- dried amorphous SiO2, with strained, exposed Si and 1.4 free OH per nm², O atom (bonded to C; one of 2 alike) of intact adsorbed CoCp(CO)2, coverage 0.69 per nm²: PBEsol ΔSCF on r2SCAN+rVV10 geometries (remark: its lab check passed, but had no case like this; one small patch, and a learned potential made the glass; the surface is metastable, as it has a lower form; at best metastable, as a reacted form is lower) O 1s core-level binding energy (CLBE, from the surface's pre-adsorption vacuum level, aligned to one measured peak) 540.05 eV, O 1s chemical shift referenced to the substrate's own O 1s line 1.88 eV
- AlN, Y(Al)-Zn(Al) pair, global-minimum configuration found for each charge state: HSE06 (remark: not checked against measurements) lowest principal value of the force dipole tensor at defect charge q = 0 (positive when it dilates the crystal) 13.8 eV, intermediate eigenvalue of the elastic dipole tensor in charge state 0 (positive for lattice expansion) 23.9 eV, maximum eigenvalue of the elastic dipole tensor P_ij for q = 0 (positive = expansive) 25.1 eV
- alpha-Al2O3, point defect Ag(i), charge 0, spin 1/2, about C3 symmetry, nucleus: O with 4 Al at 1.78 to 2.10 Å, 1.78 Å from the atom with the most spin, mean of 3 alike: r2SCAN on HSE06 geometries (remark: this charge is never the stable one; in a test radical the isotropic part was over 25% off the all-electron value) ¹⁷O isotropic hyperfine coupling constant -33.3 MHz, ¹⁷O anisotropic hfi parameter (A∥ − a)/2 -3.02 MHz
- F adatom on Nb(110), F at its most stable site, 1.6 atoms/nm²: rev-vdW-DF2 largest host-lattice atomic displacement u_max 0.10 angstrom, elastic energy of the host crystal 0.06 eV
- one Br atom on free-standing graphene with a single C vacancy whose 3 rim atoms are replaced by N, where the atom lands: r2SCAN+rVV10 highest harmonic vibrational frequency of the guest (sheet fixed) 130 cm^-1
- monoclinic HfO2 in P2_1/c, no. 14, Ca(Hf)-Nb(Hf) pair, charge -2, spin 1/2, about C1 symmetry, nucleus: O with 1 Hf at 1.98 Å, 1 Nb at 1.99 Å and 1 Ca at 2.33 Å, 1.99 Å from the atom with the most spin: HSE06 ¹⁷O isotropic hyperfine coupling constant 3.69 MHz, ¹⁷O anisotropic hfi parameter (A∥ − a)/2 -5.46 MHz, integrated spin magnetization in the atom's Voronoi volume 0.045 electrons, N_p↑ − N_p↓ in the atom's PAW sphere 0.011 electrons
- monoclinic Ga2O3, Li(Ga)-Ti(Ga) pair, charge 0, spin 1/2, on the Ga site with 4 O at a mean 1.84 Å and the Ga site with 6 O at a mean 2.00 Å, about C1 symmetry, nucleus: Ti with 6 O at 1.75 to 2.21 Å, part of the defect, 4.52 Å from the atom with the most spin: HSE06 integrated spin magnetization in the atom's Voronoi volume 0.000 electrons
- BAs in F-43m, in uniaxial strain normal to (100), lateral lattice held: RPBE (remark: not checked against measurements) ideal strength under uniaxial strain (first maximum of the true stress) 44.8 GPa, engineering strain at the peak of the tensile stress–strain curve 33 %
- Pt atom migration along the coincidence-matched Ir(111)/TiN(111) heterointerface with Ti-terminated TiN, surface cell ratio 16:13, misorientation 13.9°, ε1 = 0.8% and ε2 = 0.8% in TiN: RPBE (remark: the same calculation in r2SCAN missed its lab check; an idealized interface; metastable, as the host can rebuild around the defect) excess energy of the Pt_Ir–V_Ir defect complex over the most favorable Pt state there 1.12 eV
- InGaZnO4 in P2/m, no. 10, Al(Zn)-Vac(Zn) pair, cation-ordered cell, M = 1 μB at charge 0, M = 0 μB at charge -1: HSE06 (remark: one charge is never the lowest (negative U)) ε(0/−) − E_v 0.84 eV, E_c − ε(0/−) 2.18 eV
- β-Si3N4(0001) slab with 6.0 NH2 and 6.0 NH surface sites per nm², reaction N-H* + AlHMe2 → N-AlMe2* + H2 (first ligand exchange), simulation cell of area 1.50 nm²: r2SCAN+rVV10 change in zero-point energy from the adsorbed initial state to the transition state -0.14 eV, zero-point energy correction to the transition-state energy relative to the separated reactants -0.02 eV, ZPE correction to the pre-reaction adsorption energy 0.11 eV, ZPE correction to the reaction energy from separated reactants to separated products -0.14 eV
- gaseous [InH3]2, name: indium trihydride dimer: G0W0@ωB97X-D3(BJ)//ωB97X-D3(BJ) (remark: not checked against measurements) binding energy of occupied level 2, counted from the highest, with levels of like energy grouped 11.0 eV, binding energy of occupied level 3, counted from the highest, with levels of like energy grouped 11.2 eV, binding energy of occupied level 4, counted from the highest, with levels of like energy grouped 11.3 eV, binding energy of occupied level 5, counted from the highest, with levels of like energy grouped 13.6 eV, binding energy of occupied level 6, counted from the highest, with levels of like energy grouped 16.6 eV, binding energy of occupied level 7, counted from the highest, with levels of like energy grouped 24.5 eV